With detailed balance with unit sticking on optB88-vdW//rev-vdW-DF2, we obtain for BHCl2 on Ir(111) (remark: the same calculation in rev-vdW-DF2 missed its lab check on binding energies; some starts fell apart, so it may be short-lived) a common logarithm of the desorption rate coefficient k_des in s⁻¹ at 200 °C of 4.5, a common logarithm of the desorption rate coefficient k_des in s⁻¹ at 300 °C of 6.7 and a common logarithm of the desorption rate coefficient k_des in s⁻¹ at 400 °C of 8.2.
With RPBE, we obtain for S substituting for Al at the Σ5 (310)[001] symmetric tilt grain boundary in CsCl-type RuAl (1.18 solute atoms per nm²) (remark: not checked against measurements) a most-stable-site segregation energy, bulk RuAl same-site reference, negative when bound of -0.96 eV.
Calculations on the reaction SiH2F* → SiH2* + F* on Ni/Si-terminated NiSi(111) with rev-vdW-DF2 (remark: not checked against measurements) yield a ΔE_rxn (species adsorbed separately) of -0.50 eV.
Calculations on the reactant complex (RC) for the ligand-exchange reaction ZrCl4 + SiH(CH3)3 → ZrHCl3 + SiCl(CH3)3 in the gas phase (multiplicity: singlet) with ωB97X-D3(BJ) yield a S_rel (298 K, 1 bar, separated reactants as zero) of -138.1 J/(mol K) and a net charge of the first reactant fragment from Hirshfeld population analysis of -0.12 e.
Calculations on Li2AgPb (space group F-43m) (DFT-r2SCAN optimised crystal structure) with r²SCAN + Boltzmann transport with a constant relaxation time (remark: this method missed its lab check on Hall coefficients for a constant mean free path) yield a low-field ordinary Hall constant at 295 K (positive if hole-like) of 2.44 ×10⁻¹⁰ m³/C.
With r²SCAN + defect scattering theory, we obtain for a Cl_i center in Al2Lu (space group Fd-3m) (remark: not checked against measurements) a dilute-limit defect resistivity per at.% of 33.0 μΩ cm per at.%.
Calculations on rutile TiO2 with 2 La for Ti and 2 F for O in 8 formula units (lowest arrangement found, stress-free, space group P1, the ideal rutile cell's axes a ≤ b, single domain at 0 K and fixed strain) with LDA (remark: the same calculation in r2SCAN+rVV10 missed its lab check; the rutile cell is partly reconstructed; undoped rutile TiO2 comes out much too soft) yield a relative permittivity ε_r in the c direction from the D–E chord between ±1 MV/cm of 39.4, a polarization change ΔP from 0 to 1 MV/cm along the stiffer of the ±c directions of 3.37 μC/cm², a volumetric energy density stored at a c-axis bias of 1 MV/cm of the stiffer polarity of 1.67 J/cm³, an induced dipole moment per unit volume at 1 MV/cm along +c or −c, whichever is dielectrically softer of 3.43 μC/cm² and an electrostatic energy density stored under a field of 1 MV/cm applied in the softer sense of the c axis of 1.71 J/cm³.
With r²SCAN+rVV10, we obtain for the reaction O-Hf(MeCp)2(OMe)* + H2O → O-Hf(MeCp)(OH)(OMe)* + MeCpH (co-reactant's ligand exchange; following O-H* + Hf(MeCp)2Me(OMe) → O-Hf(MeCp)2(OMe)* + CH4; the grafted Hf is bonded to one O of the surface) on α-cristobalite SiO2(101) with 4.9 single silanols per nm² (1.63 nm² cell) a zero-point correction to E_a from the adsorbed state of -0.17 eV, a ΔZPE of the transition state relative to the separated reactants of -0.05 eV, a ZPE(adsorbed state before reaction) − ZPE(separated reactants) of 0.12 eV and a zero-point vibrational energy (ZPVE) correction to the reaction energy between separated reactants and separated products of -0.02 eV.
With HSE06-D3(BJ)//r²SCAN+rVV10, we obtain for the reaction N-H* + AlMe3 → N-AlMe2* + CH4 (AlMe3 = trimethylaluminium) on amorphous Si3N4 with surface densities of 4.3 NH2 and 4.3 NH per nm² (1.16 nm² of surface per supercell) (remark: r2SCAN+rVV10 missed its lab check on barriers; its edge-sharing tetrahedra may be unusually reactive; one patch of a glass that a learned potential made; the slab has a lower form) an activation barrier from the adsorbed state of 1.10 eV and a transition-state level, with the zero of energy at the separated reactants of -0.69 eV.
Calculations on polar orthorhombic Hf0.5Zr0.5O2 with Ce substituting for 25% of the cations (fully relaxed Hf12Zr12Ce8O64 supercell, one special quasi-random structure) with r2SCAN (remark: not checked against measurements) yield a bulk modulus (Voigt–Reuss–Hill average) of 205 GPa and a VRH shear modulus of 90 GPa.
With CCSD(T)//ωB97X-D3(BJ), we obtain for the process AsO(g) + e⁻ → As(g) + O⁺(g) + 2e⁻ (remark: not checked against measurements) a thermodynamic threshold energy at 0 K of 18.33 eV.
With optB88-vdW//rev-vdW-DF2, we obtain for *CH3C(CH2)NCCH2 → *CH3C(CH)NCCH2 + *H on CoSi2(111) (Si-terminated) (remark: not checked against measurements) a ΔE_rxn (species adsorbed separately) of -0.05 eV.
With HSE06, we obtain for N on O's site next to a vacancy of In in InGaZnO4 (space group P2/m) (Ga and Zn ordered in rows, charge 0, spin 1, on the In site with 6 O at a mean 2.19 Å and the O site with 1 Ga and 3 In at a mean 2.15 Å, about C1 symmetry, nucleus: N with 1 O at 1.23 Å, 1 Zn at 2.13 Å and 2 In at 2.36 to 2.45 Å, part of the defect and with the most spin) a principal component of A(¹⁴N) with the smallest absolute value of -13.5 MHz, a ¹⁴N A-tensor eigenvalue of intermediate magnitude of 19.2 MHz, a largest-magnitude principal component of the nitrogen-14 hyperfine interaction of 23.9 MHz and a part of the ¹⁴N hyperfine constant a_iso due to core-electron spin polarization of -22.4 MHz.
Calculations on free-standing 1T-PtSe2 monolayer with an Co interstitial inside the layer with rev-vdW-DF2 (remark: depends on the cell's size; not checked against measurements) yield a formation energy of the neutral defect relative to hcp Co of 2.20 eV.
Calculations on CH2N(ads) → CH2(ads) + N(ads) on Al-terminated γ-TiAl(110) with r²SCAN+rVV10//rev-vdW-DF2 (remark: the same calculation in rev-vdW-DF2 missed its lab check; the slab's lower magnetic state isn't used) yield an activation energy from the adsorbed reactant of 1.29 eV.
With ωB97M-V/SMD//B3LYP-D4, we obtain for the second transition state in the aqueous cleavage of the Si-Si bond of Si(OH)-Si under the dimer of a nine-atom cage cut from Si(100) and capped with H (a cluster model of silicon) by HF (3 further explicit waters, etchant at 1 mol/L, associative path; at this point: Si-Si breaks) a Si(central)–Si(leaving) Wiberg index of 0.14, an IAO atomic charge at the Si centre of 1.07 e and a leaving-silicon IAO charge of -0.31 e.